First-principles data

According to PBE+U, Li5VNi4O10 (R-3m, no. 166) has a volume of 8.9 Å³/atom.